HSE06 hybrid DFT gives AsIn₅NP₂Sb in Cm (remark: doubtful: it includes the strain energy of another functional's geometry) a mixing energy relative to In₅P₂As₂Sb and In₅P₂N₂Sb in the Cm structure of 16.47 meV/atom.